DFT results

r2SCAN+rVV10 predicts that a surface Ti atom (bonded to 5 N, and to N of the adsorbate; 0.1 Å below the adsorbate-free surface's top heavy atom) beside intact adsorbed NF3 on bare TiN(100) surface (surface coverage 0.86 nm⁻²) (remark: at best metastable, as a reacted form is lower) has a min. Ti-N bond distance of 2.04 Å, a maximum bond distance r_max(Ti–N) of 2.13 Å and a Ti(surface)-N(adsorbate) bond distance of 2.39 Å.
r2SCAN+rVV10 predicts that a Ti atom (in C8H25N4Ti, which has no bond to the surface; bonded to 4 N) of reacted Ti(NMe2)4 (turned into C8H25N4Ti (with H from the slab, with no bond to the surface)) on Ru(0001), with a full layer of H in fcc hollows (coverage 0.99 per nm²) (remark: other products may be lower) has a min. Ti-N bond distance of 1.86 Å, a maximum bond distance r_max(Ti–N) of 2.17 Å and a perpendicular height above the outermost heavy atom of the adsorbate-free substrate of 4.7 Å.
r2SCAN+rVV10 gives a Ti atom (bonded to 4 N) of gaseous tetrakis(ethylmethylamido)titanium (Ti(NEtMe)4) (free gas-phase molecule) a min. Ti-N bond distance of 1.91 Å and a maximum bond distance r_max(Ti–N) of 1.92 Å.
r2SCAN+rVV10 gives a Ti atom (in C6H18N3Ti; bonded to 3 N, and to Si of the surface) of the adsorbed product of the step Si-H* + Ti(NMe2)4 → Si-Ti(NMe2)3* + HNMe2 on H–Si(100)(2×1) with one Si–H bond per dimer atom (surface coverage 0.85 nm⁻²) (remark: the product may have lower forms) a min. Ti-N bond distance of 1.87 Å, a maximum bond distance r_max(Ti–N) of 1.88 Å, a bond length between adsorbate Ti and surface Si of 2.69 Å and a perpendicular height above the outermost heavy atom of the adsorbate-free substrate of 2.8 Å.